Computed values

Within DFT-r2SCAN, rhombohedral Ca2Al3Zr16N21 [R3m] is found to have a polarization-dependent reflectance difference (800 nm) of 1 points.